DFT-PBEsol run on B2 CoFe, (110) slab, film 8.0 angstroms in thickness finished: average nearest-neighbour interatomic distance = 2.381 angstrom, extent of the slab's atomic coordinates along the surface normal = 5.983 angstrom, separation of the closest pair of atoms = 2.332 angstrom
PBE+D3(BJ) run on ZrSnS4 [P2/m], sheet, 3 layers finished: ionisation energy = 6.55 eV
PET-MAD-S 1.6 (machine-learned potential) run on InScZnO4 [R3m, rhombohedral], (11-20) slab, film 3.4 angstroms in thickness finished: E_surf = 1.02 J/m2
DFT-PBE run on Si4Ge3Sn [P3m1, trigonal], neutral vacant Ge site (site 2 of 3), supercell of 32 atoms finished: average outward displacement of the defect's nearest neighbors = -0.140 angstrom, largest host-atom relaxation distance = 0.203 angstrom
DFT-r2SCAN run on RuCo5 [P2/m, monoclinic], (001) slab, film 6.2 angstroms in thickness finished: electronic density of states near the Fermi level (within about 0.2 eV) = 1.034 states/eV per atom, DOS spin polarization near EF = -50.97 %, maximum site-projected spin moment = 2.032 Bohr magnetons
DFT (LDA) run on PtPdSi [Amm2, orthorhombic] (remark: doubtful: it includes the strain energy of another functional's geometry) finished: heat of formation = -0.71 eV atom⁻¹
PBE+D3(BJ) run on SnSSe [C2/m, monoclinic] finished: avg. interlayer spacing = 5.918 angstrom
DFT-r2SCAN run on TaWMoS6, two-dimensional structure finished: electronic density of states near the Fermi level (within about 0.4 eV) = 0.268 states/eV per atom
DFT-HSE06 run on rock-salt NaH finished: calculated direct gap Eg,dir = 5.832 eV
r2SCAN+D3(BJ) run on Ga4P2AsSb [R3m, rhombohedral], (11-20) slab, film 10.2 angstroms in thickness finished: electron affinity = 4.15 eV
DFT-r2SCAN run on InGaAlAs3 [P6_3mc, hexagonal], (10-10) slab, film 3.5 angstroms in thickness finished: E_surf = 0.49 J/m2
DFT-PBE run on TaFe2 [Fd-3m, cubic], vanadium-on-Ta substitution, substitution level 1/8 (remark: doubtful) finished: electronic density of states near the Fermi level (within about 0.4 eV) = 1.244 states/eV per atom, DOS spin polarization near EF = -9.93 %, net magnetic moment of the simulation cell (spin only) = 16.89 Bohr magnetons, maximum site-projected spin moment = 1.323 Bohr magnetons
DFT-PBE run on BaSrZrTiO6 [F-43m, cubic] finished: transverse wave speed cT in a polycrystalline solid = 4.124 km s⁻¹, elastic-constant Debye temperature TD = 568.0 K
WC run on CaZn3O4 [Amm2, orthorhombic], N-on-O substitution (next to 2 Ca and 2 Zn), dopant: N, 25% finished: net magnetic moment of the simulation cell (spin only) = 1 Bohr magnetons, maximum site-projected spin moment = 0.520 Bohr magnetons
DFT-PBE run on TiSiC2 [R3m, rhombohedral], P-on-C substitution (next to 1 Si and 3 Ti), substitution level 1/14 (remark: doubtful: it includes the strain energy of another functional's geometry) finished: substitution energy E_sub = 0.80 eV
DFT-r2SCAN run on Ti5CN4 [C2/m, monoclinic], neutral vacant N site (site 1 of 2), 30-atom supercell, referenced to the pure elements finished: E_f = 3.07 eV